Simulation summary

- galena (PbS) (Fm-3m), (001) surface, 15.0 Å film: GGA-PBE ionization potential 4.4 eV; vs lab value: PbS (Fm-3m): ionisation energy = 5 eV (photoemission threshold)
- In2AlGaAs3Sb (Pmm2, #25): PET-MAD-S 1.6 (machine-learned potential) polycrystalline shear modulus in the Voigt-Reuss-Hill approximation 30.00 GPa, aggregate Young's modulus Y (VRH) 76.50 GPa, maximum zone-centre vibrational frequency of the computational cell 334.0 cm⁻¹, mixing enthalpy with respect to Pmm2 In2Ga2As3Sb and Pmm2 In2Al2As3Sb -9.924 meV atom⁻¹, VRH Poisson's ratio 0.275, empirical Vickers hardness estimate 4.530 GPa
- Ga2NP (P3m1, #156), S_P center, 25% S doping, -4.5% biaxial strain in the (0001) plane: SCAN average DOS within approximately ±0.4 eV of the Fermi level 0.138 states/eV per atom
- GeSiO4 (Pmmm, #47): GGA-PBEsol length of lattice vector a 2.781 angstrom, b-axis length 6.098 angstrom, cell length c 6.114 angstrom